First-principles data

p(2×2)-reconstructed Ge(100) slab (initially adsorbate-free, tilted dimers) with F added at a surface density of 9.4 nm⁻², recoil ejection of F from the surface, individual trajectory of fluorine recoiling perpendicularly outward from the very top of the slab, initial kinetic energy 5.41 eV, 1 F–Ge bond to the surface, 0 K, 1.28 nm² cell
functional: r2SCAN molecular dynamics
net potential-energy increase ΔE_p after 7.73 fs: 1.68 eV
net potential-energy increase ΔE_p after 17.74 fs: 3.31 eV
net potential-energy increase ΔE_p after 31.65 fs: 4.14 eV
net potential-energy increase ΔE_p after 46.77 fs: 4.51 eV
net potential-energy increase ΔE_p after 69.65 fs: 4.76 eV

hexagonal La2O3, nickel-on-lanthanum substitution, spin-polarized, total moment 1 μB at charge state -2 and 0 μB at charge state -3
functional: HISS
remark: it has rearranged away from the named sites; a lower electronic state was found; such values missed their lab check
E_rel (q = -2, from the q = -3 geometry): 1.29 eV
Huang–Rhys factor S for relaxation in charge state -2 from the geometry of charge state -3: 49
effective phonon energy ħΩ in charge state -2, along the -2/-3 configuration coordinate: 22 meV
E_rel (q = -3, from the q = -2 geometry): 1.69 eV
Huang–Rhys factor S for relaxation in charge state -3 from the geometry of charge state -2: 66
effective phonon energy ħΩ in charge state -3, along the -2/-3 configuration coordinate: 23 meV

Si2H6 decomposition (Si2H6* → 2 SiH3*) on Si-terminated tetragonal MoSi2(112) predosed with 8.1 Cl per nm², simulation cell of 1.24 nm² in the surface plane
functional: optB88-vdW//rev-vdW-DF2
remark: not checked against measurements; the surface itself rearranges; the layer rearranges into a higher form than its reference, and a lower one may exist; the layer has a lower arrangement that the search missed; may include a further rebuilding of the surface
reaction energy with each species adsorbed separately: 0.93 eV

ZB AlN containing 8.33% strontium and 8.33% silicon (cation basis), zero stress, one Al40Sr4Si4N48 special quasirandom structure (SQS)
functional: DFT-PBEsol
remark: the same calculation in HSE06 missed its lab check
calculated VBM–CBM gap (counting any defect levels): 2.07 eV

amorphous 3:2:1 indium-gallium-zinc oxide, O atom (bonded to 3 In and 1 Ga at 2.02 to 2.35 Å), defect-free quenched configuration #5
functional: LAK on r2SCAN geometries
remark: such values missed their lab check; a learned potential made the glass; the sign means little, as η is near 1
¹⁷O NMR quadrupolar coupling parameter C_Q: -2.92 MHz

third intermediate in the aqueous cleavage of the Ge-N bond of GeF3-NHGe(OH)3 (a cluster model of the oxidised surface of a nitride of Ge) by HF2⁻, 3 further explicit waters, etchant at 1 mol/L, associative path; at this point: adduct
functional: B3LYP-D4/C-PCM
Ge-N bond distance (bond to the leaving group): 1.948 angstrom
new Ge–O bond length: 1.769 angstrom
angle subtended at the central atom by the added group and the leaving group: 118 °

amorphous In-Ga-O with In:Ga = 1:2, O atom (neighbours Ga at 1.81 Å (which has 4 O), Ga at 1.87 Å (4 O), In at 2.20 Å (6 O)), sample 6, generated by quenching, no defect introduced, smeared by 1 eV, energy axis anchored to the peak position measured for ZnO
functional: LAK with a full core hole on r2SCAN geometries
remark: not checked against measurements; a learned potential made the glass
O K-edge XANES peak height (absolute cross section, peak 1 of 3): 1.08 Mb
absolute height of the 2nd of 3 peaks in the oxygen K-edge absorption spectrum: 1.10 Mb
photoabsorption cross-section σ at the 3rd of 3 O K-edge peaks: 0.58 Mb

amorphous In-Ga-Zn oxide (In:Ga:Zn = 1:3:6), Ga atom (bonded to 4 O; 2.58 Å from the defect) at an O vacancy (charge +2; the missing O was bonded to 1 Ga and 3 Zn; nearest metals Zn at 1.7 Å, Ga at 2.3 Å, Ga at 2.6 Å, Zn at 2.8 Å and Zn at 2.8 Å)
functional: LAK on r2SCAN geometries
remark: such values missed their lab check; a learned potential made the glass; includes a lasting rearrangement of the glass
NQCC C_Q for Ga-71: 11.3 MHz

MgO, complex of a boron-on-magnesium substitution and a gallium-on-magnesium substitution, charge +2, Cs symmetry, local vibrational mode: the 2nd highest of 4
functional: RPBE at r2SCAN's lattice
remark: its lab check passed, but had no case like this
harmonic vibrational wavenumber: 1121 1/cm

PF3 adsorbed on Si-terminated IrSi(011) (b < a < c) precovered with 10.2 P nm⁻², simulation cell of 1.57 nm² in the surface plane
functional: RPBE//rev-vdW-DF2
remark: the same calculation in rev-vdW-DF2 missed its lab check on clean surfaces; the surface itself rearranges; the layer rearranges into a higher form than its reference, and a lower one may exist
surface binding energy of the adsorbate, E_b (negative if bound): 0.36 eV
ΔE_ads relative to the clean surface (positive = weaker adsorption): 1.07 eV

O2 adsorbed on Ir(211) precovered with 1.6 acac per nm², 1.82 nm² cell, acac: acetylacetonate
functional: RPBE//rev-vdW-DF2
remark: the same calculation in rev-vdW-DF2 missed its lab check on clean surfaces; an adsorbed state may be short-lived; only a state on top of the layer, and a chemisorbed one may have been missed; the layer has a lower arrangement that the search missed; the search may have missed a lower arrangement of the layer
surface binding energy of the adsorbate, E_b (negative if bound): -0.21 eV

zinc-blende GaP (space group F-43m), interstitial Sn, in the lowest form on its migration path
functional: DFT-r2SCAN
remark: a rival form or path lies close; not checked against measurements
charge-state +2 relaxation volume, Fermi level pinned to the valence band edge: 31.2 Å3
relaxation volume in charge state +2 with the Fermi level at the conduction band minimum: 25.0 Å3

the reaction (CH3)2NNH2* → CH3N(CH2)NH2* + H* on Mo(110) precovered with 2.3 (EtCp) per nm², 1.75 nm² cell
functional: harmonic transition-state theory on r2SCAN+rVV10//rev-vdW-DF2
remark: the same calculation in rev-vdW-DF2 missed its lab check on clean surfaces' barriers; may be too fast, as any rise to the separated fragments isn't counted
log10 of the forward rate constant in s⁻¹ at 200 °C: 6.5
log10 of the forward rate constant in s⁻¹ at 300 °C: 7.4
log10 of the forward rate constant in s⁻¹ at 400 °C: 8.1

RuSi (space group #221), freestanding (100) thin film (t = 3.06 nm), 21 atomic layers, symmetric Si termination
functional: RPBE on rescaled r2SCAN geometries
remark: this method missed its lab check on elements' work functions
electron work function: 5.29 eV

HBr-adsorbed β-Si3N4(10-10) (6.8 molecules/nm², initially bare), lateral cell area of 1.32 nm²
functional: r2SCAN+rVV10
remark: a rebuilt layer, which a real surface needn't reach; from a provisional projection
mean ICOHP of the intact N–Si back bonds before modification, for surface N bonded to 1 H of the added atoms: -9.57 eV
back-bond strength as mean ICOHP after modification, intact N–Si bonds of surface N bonded to 1 added H: -8.50 eV

Li/Y co-doped rocksalt ZnO with 8.33% Li and 8.33% Y on the cation sites, zero stress, one Zn40Li4Y4O48 special quasirandom structure (SQS)
functional: DFT-r2SCAN
remark: not checked against measurements
a-axis lattice parameter: 4.318 angstrom